First-principles data

Task: estimate the r2SCAN meta-GGA result for the point defect Cl_Te (next to 3 Bi) in a sheet of ScGeBiTe₄ (1-in-16 replacement).
Answer: net spin moment of the cell 1 μB and largest spin moment on one atom 0.097 μB

Task: estimate the DFT-LDA result for Ga substituting for Ge in Ba2ZrGeO6 (Fm-3m) (1 in 4) (remark: doubtful).
Answer: net spin moment of the cell 0.328 μB and largest spin moment on one atom 0.025 μB

Task: estimate the GGA-PBEsol result for the point defect Lu_V in scheelite VScO₄ (1-in-8 replacement).
Answer: net spin moment of the cell 2 μB and largest spin moment on one atom 0.258 μB

Task: estimate the r2SCAN meta-GGA result for the point defect Au_Pb in zero-dimensional perovskite PbCs₄Br₆ (R3̄c, no. 167) (1-in-4 replacement).
Answer: net spin moment of the cell 1 μB and largest spin moment on one atom 0.399 μB

Task: estimate the r2SCAN+D3(BJ)-ATM result for the point defect V_As[0] (site 5 of 5) in monoclinic Ga₄In₂PAs₅ (Cm, no. 8) (supercell of 36 atoms) (remark: doubtful).
Answer: net spin moment of the cell 0.453 μB and largest spin moment on one atom 0.047 μB

Task: estimate the r2SCAN meta-GGA result for the point defect Nb_W in a sheet of WO₂F₂ (25% Nb substitution).
Answer: net spin moment of the cell 1 μB and largest spin moment on one atom 0.480 μB

Q: What does HSE06 hybrid DFT give for the point defect W_Te[0] (site 2 of 2) in hexagonal MoW₂Se₂Te₄ (P6̄m2, no. 187) (supercell of 36 atoms) (remark: doubtful)?
A: The net spin moment of the cell is 0.500 μB and the largest spin moment on one atom is 0.173 μB.

Q: What does GGA-PBEsol give for the point defect Mo_Al (13-fold site) in triclinic Al₂Fe₃Si₃ (P1̄, no. 2) (1-in-8 replacement) (remark: doubtful)?
A: The net spin moment of the cell is 0.920 μB and the largest spin moment on one atom is 0.246 μB.

Q: What does GGA-PBEsol give for a neutral Ga-on-Ni antisite in AgNi2GaF8 (Cmmm) (24-atom cell)?
A: The net spin moment of the cell is 5.031 μB and the largest spin moment on one atom is 1.543 μB.

Task: estimate the GGA-PBEsol result for the point defect Au_Ti in anatase (TiO₂) (1-in-10 replacement).
Answer: net spin moment of the cell 1 μB and largest spin moment on one atom 0.354 μB

Q: What does r2SCAN meta-GGA give for the point defect P_Se (site 1 of 3) in trigonal Sn₄ZrS₇Se₃ (P3m1, no. 156) (1-in-9 replacement) (remark: doubtful: the moment doesn't fit the electron count, so bands are partly filled on this k-mesh)?
A: The net spin moment of the cell is 0.743 μB and the largest spin moment on one atom is 0.216 μB.

Task: estimate the HSE06 hybrid DFT result for the point defect V_O[0] (next to 1 Al) in cubic AlIn₄CuO₈ (F4̄3m, no. 216) (supercell of 28 atoms).
Answer: net spin moment of the cell 0.000 μB and largest spin moment on one atom 0.000 μB

Task: estimate the MS0 result for a neutral I vacancy in Cd4AsSe2I (I-42m) (32-atom cell) (remark: doubtful).
Answer: net spin moment of the cell 0.112 μB and largest spin moment on one atom 0.005 μB

Q: What does r2SCAN meta-GGA give for Pt substituting for Mg in zinc-blende MgSe (F-43m) (1 in 27)?
A: The net spin moment of the cell is 2 μB and the largest spin moment on one atom is 0.926 μB.

Q: What does PBEsol+D3(BJ) give for a Zn-on-B substitution (4-fold site) in KB3H8 (P2_1/m) (16.7% Zn)?
A: The net spin moment of the cell is 1 μB and the largest spin moment on one atom is 0.129 μB.

Q: What does r2SCAN+rVV10 give for the point defect In_Zn in rhombohedral ZnFeO₃ (R3̄, no. 148) (1-in-8 replacement)?
A: The net spin moment of the cell is 33 μB.

Q: What does GGA-PBEsol give for the point defect V_Zn[0] (next to 4 S) in trigonal Zn₂Cd₄S₅Te (P3m1, no. 156) (supercell of 36 atoms) (remark: doubtful: the moment doesn't fit the electron count, so bands are partly filled on this k-mesh)?
A: The net spin moment of the cell is 0.750 μB and the largest spin moment on one atom is 0.151 μB.

Task: estimate the WC result for the point defect Li_Te[0] in a sheet of Li₂TeI₆ (supercell of 63 atoms).
Answer: net spin moment of the cell 3 μB and largest spin moment on one atom 0.189 μB

Task: estimate the r2SCAN meta-GGA result for C substituting for N (next to 3 Ga and 1 Mg) in MgGa2SnN4 (Pm) (1 in 16).
Answer: net spin moment of the cell 1 μB and largest spin moment on one atom 0.510 μB

Q: What does N12 give for the point defect Cr_Sc in orthorhombic ScYO₃ (Pnma, no. 62) (1-in-8 replacement)?
A: The net spin moment of the cell is 3 μB and the largest spin moment on one atom is 2.703 μB.

Task: estimate the GGA-PBEsol result for the point defect V_H[0] in trigonal CoAgK₂H₆ (P3̄m1, no. 164) (supercell of 30 atoms).
Answer: net spin moment of the cell 1 μB and largest spin moment on one atom 0.455 μB

Task: estimate the r2SCAN meta-GGA result for the point defect P_Se (site 1 of 2) in rhombohedral CrFrSe₂ (R3m, no. 160) (1-in-14 replacement).
Answer: net spin moment of the cell 20 μB and largest spin moment on one atom 3.243 μB

Task: estimate the r2SCAN meta-GGA result for the point defect Zn_Cu in tetragonal TiCu₂Rb₂S₄ (P4₂/mcm, no. 132) (1-in-8 replacement).
Answer: net spin moment of the cell 1 μB and largest spin moment on one atom 0.365 μB

Task: estimate the GGA-PBEsol result for the point defect Cd_Al in cubic AlLiCs₂Cl₆ (Fm3̄m, no. 225) (1-in-4 replacement) (remark: doubtful: the moment doesn't fit the electron count, so bands are partly filled on this k-mesh).
Answer: net spin moment of the cell 0.786 μB and largest spin moment on one atom 0.022 μB